Simulation summary

An O atom (bonded to 4 In; 3.60 Å from the defect) at interstitial H (charge +1; as a hydroxyl; nearest metals Zn at 2.4 Å, In at 2.6 Å, Ga at 2.6 Å, In at 2.8 Å and In at 2.9 Å) in InGaZnO₄ quenched into the amorphous state at 270 K ps⁻¹ was studied in HSE06 on r²SCAN geometries (remark: such values missed their lab check; a learned potential made the glass), where its ¹⁷O quadrupole coupling constant (C_Q) equals -3.90 MHz.